{"formula": "(0001) face of wurtzite-structure ZnO after hydroxylation, carrying 5.6 OH bridges per nm²", "case": "surface Zn atom (bonded to 3 O, and to O of the adsorbate; 1.3 Å below the adsorbate-free surface's top heavy atom) beside the adsorbed product of the step O-ZnEt* + OH → O-Zn(OH)* + Et (earlier: ZnEt2 binds at O-H and loses Et as C2H6), at a coverage of 0.92/nm²", "xc": "r2SCAN ΔSCF on r2SCAN+rVV10 geometries", "remark": "its lab check passed, but had no case like this; the slab has an unscreened polarization field; the slab's own field lowers the top's lines by roughly 0.2 eV against the substrate's; the product may have lower forms", "Zn 2p3/2 BE shift from the substrate signal [eV]": 0.38, "Zn 2p3/2 core-level shift excluding final-state screening, relative to the same line of the substrate [eV]": 0.23}